Simulation summary

crystal & space group & system & method & remark & result \\
\hline
bond scission in CH3NH* giving CH3* and NH* on C49-TiSi2(021) terminated by Si atoms (lattice constants a < c < b) & - & - & optB88-vdW//rev-vdW-DF2 & not checked against measurements & reaction energy (each species adsorbed separately) -0.65 eV \\
a free-standing (111) film of 5 cation layers cut from monoclinic (P21/c) ZrO2 & - & with 1 × (O replaced by 2 Cl) on each face per 49 Å² cell & r2SCAN+rVV10 & not checked against measurements & mean bond length of Cl bound to 1 cation (at the face with the higher vacuum level) 2.41 Å; mean Bader charge of Cl bound to 1 cation (at the face with the higher vacuum level) -0.64 e; mean bond length of Cl bound to 2 cations (at the face with the higher vacuum level) 2.63 Å; mean Bader charge of Cl bound to 2 cations (at the face with the higher vacuum level) -0.71 e; mean bond length of O bound to 2 cations (at the face with the higher vacuum level) 1.97 Å; mean Bader charge of O bound to 2 cations (at the face with the higher vacuum level) -1.20 e \\
gaseous ZrH2F2 & - & name: difluorodihydridozirconium & ωB97X-D3(BJ) & - & Zr-H distance (center to ligand) 1.849 Å; Zr-F distance (center to ligand) 1.890 Å; F-Zr-F angle 113 degrees; smallest F-Zr-H angle 108 degrees; largest F-Zr-H angle 109 degrees; H-Zr-H angle 110 degrees \\
thermal ALD of RuSi on Ru/Si-terminated CsCl-type RuSi(110) from Ru(C6H6)(chd), then SiH3CH3 & - & doses: 10 Pa for 2 s then 100 Pa for 10 s, with 5 s purges, chd: 1,3-cyclohexadiene & a mean-field microkinetic model on optB88-vdW//rev-vdW-DF2 (worse than guessing on published processes) & this model missed its lab check; growth from the precursor alone may be false; the model has no sink for the precursor's carbon, so any that stays limits growth; no growth of RuSi, with solid C favoured; that may be false, as this functional puts deposition too far uphill; not yet steady & net Ru growth per cycle (100 °C) 0.00 atoms/nm²; net Si growth per cycle (100 °C) 0.011 atoms/nm² \\
polar dissociation of an isolated SnClBr molecule to SnCl⁺ and Br⁻ by electron impact & - & - & r2SCAN-D4//ωB97X-D3(BJ) & not checked against measurements & thermochemical threshold energy at 0 K 7.37 eV \\
low-density amorphous InGaZnO4 (5.24 g/cm³) & - & In atom (bonded to 6 O; 3.48 Å from the defect) at an O vacancy holding one H (charge +1; as H on metal; the missing O was bonded to 2 In and 1 Ga; nearest metals In at 2.0 Å, Ga at 2.0 Å, In at 2.1 Å, Ga at 3.0 Å and In at 3.5 Å) & LAK on r2SCAN geometries & such values missed their lab check, which had only other elements; a learned potential made the glass & quadrupole coupling C_Q of ¹¹⁵In 156 MHz \\
zinc-blende AlAs & F-43m & interstitial Cu, in the lowest form on its migration path & DFT (PBEsol) & not checked against measurements & isotropic principal value of the elastic dipole (positive if it expands the crystal) (charge +1, Fermi level at the valence band top) 2.4 eV \\
pristine Mo(110) & - & tricarbonyl(cycloheptatriene)molybdenum adsorbed on a full inhibitor layer of (dimethylamino)trimethylsilane (bound by SiMe3(NMe2) → SiC5H14N* + ½ H2; 2.0 per nm²), supercell area 1.54 nm², p_gas = 10 Pa & transition-state theory on r2SCAN+rVV10 & not checked against measurements; it binds more strongly between the inhibitors; with estimated vibrations & log10 of the equilibrium fractional coverage by the intact molecule, ignoring reactions (250 °C) -9.2 \\